Computed values

* SrCaF4 in P4/mmm, Bi substituting for Ca, 1 in 4: RPBE cell spin magnetic moment 1 Bohr magnetons, largest local magnetic moment (spin contribution) 0.677 Bohr magnetons
* barium lanthanum ruthenium oxide Ba2LaRuO6 in R-3, Hf_La defect, on 1 of 4 sublattice sites: GGA-PBE (remark: doubtful) cell spin magnetic moment 11 Bohr magnetons, largest local magnetic moment (spin contribution) 1.984 Bohr magnetons
* Zn<sub>3</sub>S<sub>2</sub>Se in P3m1, neutral Zn-site vacancy (next to 4 S), supercell size: 24 atoms: LDA (remark: doubtful) cell spin magnetic moment 0.401 Bohr magnetons, largest local magnetic moment (spin contribution) 0.045 Bohr magnetons
* SnGeS4 in I41/a, Al substituting for Ge, 1 in 10: PBE0 (remark: doubtful) cell spin magnetic moment 1 Bohr magnetons